Crystal, Symmetry, Case, Theory, G0W0 electron effective mass along the lightest direction [m_e], Electron effective mass m* from one-shot GW along the axis of largest mass [m_e], "Assured m*_DOS,e (G₀W₀) [m_e]", G₀W₀ conduction-band complexity factor, Assured electron complexity factor (G0W0)
InSiTe3, P-31m, "start: r²SCAN, carriers: electrons", G₀W₀@r2SCAN, 0.26, 0.41, 0.50, 4.5, 1.6